rhombohedral Mo$_{6}$MgO$_{12}$ (space group No. 148), (21-31) slab; r²SCAN; ionization potential: 5.40 eV